MgPtPdSn [F-43m, no. 216]; HSE; volume per atom 16.7 Å³/atom